Compound & Space group & System & Method & Remark & Result \\
\hline
Fe$_6$Al$_2$B & P$\bar{6}$2m & neutral Fe vacancy (14-fold site), supercell of 27 atoms & PBEsol+DMFT & - & largest lasting moment of a d shell in the paramagnet 1.831 μB; largest instantaneous moment of a d shell 2.332 μB \\
GaAl$_2$P$_2$As & I$\bar{4}$m2 & Pb-for-Al substitution, 10% Pb doping & DFT-r2SCAN & - & net spin moment of the cell 1 μB; largest spin moment on one atom 0.136 μB \\
Y$_3$Pd$_2$In$_3$ & P31m & neutral antisite Y on the In sublattice, supercell of 24 atoms & DFT-r2SCAN & - & mean outward shift of the defect site's first shell of neighbours 0.029 Å; largest shift of a host atom 0.253 Å \\
Cd$_8$S$_3$Se$_5$ & P3m1 & neutral Se vacancy (site 1 of 5), supercell of 48 atoms & DFT-HSE06 & - & calculated widest gap near the Fermi level 1.712 eV; calculated gap between filled and empty levels 1.712 eV \\
SrCrF$_4$ & I4/mcm & neutral F vacancy, supercell of 24 atoms & DFT-PBEsol & - & net spin moment of the cell 17 μB; largest spin moment on one atom 3.429 μB \\
Ta$_3$Al$_2$C & P4$_1$32 & Pb-for-Al substitution, 1 of 8 replaced & r2SCAN+rVV10 & doubtful & substitution energy 2.40 eV \\
CaScGa & P4/nmm & neutral N interstitial, 24-atom cell, from the pure elements & r2SCAN+SOC & doubtful: it includes the strain energy of another functional's geometry & formation energy -1.79 eV \\
WIr3Co2 & - & (110) film, about 8 Å thick (on the ordered crystal's own axes), with Ni for the outermost Co & BEEF-vdW & doubtful & work function 5.07 eV \\
Zr$_7$TiCo$_2$Ag$_6$ & I4mm & - & EAM (force field) & - & transverse speed of sound in a polycrystal 2.052 km/s; elastic Debye temperature 258.3 K \\
TiVInC & P$\bar{3}$m1 & neutral C vacancy (next to 6 V), supercell of 32 atoms & DFT-r2SCAN & - & density of states within about 0.4 eV of the Fermi level 0.473 states/eV per atom \\
Y$_3$Sc$_5$N$_8$ & Cm & C-for-N substitution (site 4 of 8), 1 of 16 replaced & DFT-r2SCAN & - & lattice constant a 21.63 Å; lattice constant b 3.300 Å; lattice constant c 5.717 Å; mean distance from the doped site to its 6 nearest neighbours 2.344 Å; change in volume per atom 0.776 % \\
U4O8BrCl3 & - & sheet & DFT-HSE06 & - & magnetic moment 0.25 μB per atom \\
Sc$_3$CoIn & P6$_3$/mmc & (10$\bar{1}$0) face, thickness t = 11.8 Å & DFT-PBEsol & - & density of states within about 0.2 eV of the Fermi level 0.932 states/eV per atom \\
CrRu$_3$ & Imm2 & (1 0 0) face, thickness t = 5.3 Å & DFT-r2SCAN & - & mean distance to the nearest neighbour 2.422 Å \\
La2BiS & R-3m & (11-20) surface, 10.9 Å film & r2SCAN+SOC & - & work function 2.95 eV \\
Ti$_5$Te & Cmmm & - & DFT-r2SCAN & - & formation energy -0.22 eV per atom \\
MnTe$_4$ & P4/mcc & - & DFT-r2SCAN & not the ground state; doubtful: it relaxed to a cell whose proportions differ from the given one's by over 8% & formation energy -0.06 eV per atom \\
Ag$_2$AuGaF$_6$ & C2/m & neutral F vacancy (2-fold site), 30-atom simulation cell, with respect to the elemental phases & r2SCAN+D3(BJ) & - & formation energy 4.10 eV \\
Fe$_3$Ni$_3$Pt & I4mm & - & DFT-PBEsol & - & volume 11.6 Å³ per atom \\
Pd$_2$Se$_3$ & - & neutral antisite Se on the Pd sublattice in a sheet, supercell of 20 atoms & DFT-r2SCAN & - & calculated widest gap near the Fermi level 0.329 eV; calculated gap between filled and empty levels 0.329 eV \\
MoW$_2$O$_8$ & Amm2 & Nb-for-W substitution (7-fold site), 1 of 6 replaced & SOGGA11 & - & substitution energy -2.15 eV \\
Be$_8$PO$_7$ & Cm & near configuration & TPSS & doubtful: it includes the strain energy of another functional's geometry & interaction energy of the pair (negative for attraction) -4.428 eV \\
Zr3NbPd2 & - & (110) film, about 10 Å thick ({110} on the underlying cubic axes), with Pt for the outermost Pd & DFT-HSE06 & - & work function 3.97 eV \\
CaNiGe & P4/nmm & (100) surface, 10.3 Å film & DFT-r2SCAN & - & density of states within about 0.2 eV of the Fermi level 0.765 states/eV per atom \\
YCu$_3$Al$_2$ & Cmmm & neutral Cu vacancy (8-fold site), 36-atom simulation cell, with respect to the elemental phases & DFT-PBEsol & - & formation energy 1.54 eV \\
Sr$_4$Cu$_2$Al$_3$ & C2/m & (0 1 0) face, thickness t = 4.0 Å & DFT-r2SCAN & - & work function 2.35 eV \\
TiSiO4 & F-43m & neutral Ti-on-Si antisite, 24-atom cell, from the pure elements & BEEF-vdW & - & formation energy -0.31 eV \\
V$_6$Mo$_2$Mn & C2/m & (0 0 1) face, thickness t = 18.9 Å & DFT-HSE06 & - & work function 3.53 eV \\
RhPCl2 & P3m1 & sheet, 3 layers & vdW-DF2 & - & cleavage energy 0.31 J/m² \\
La$_4$Ti$_2$N$_4$TeS$_3$ & Amm2 & - & SevenNet-l3i5 (machine-learned potential) & - & formation energy -1.77 eV per atom \\
Rh$_3$PtTe$_8$ & C2/m & neutral antisite Rh on the Te sublattice (site 1 of 3), 36-atom simulation cell, with respect to the elemental phases & DFT-r2SCAN & doubtful: the cell, or its vacuum, may be too small for this result & formation energy 2.54 eV \\
Cs$_2$GeSeTe & P2$_1$/m & (0 1 0) face, thickness t = 8.8 Å & MGGAC & - & ionization energy 3.45 eV \\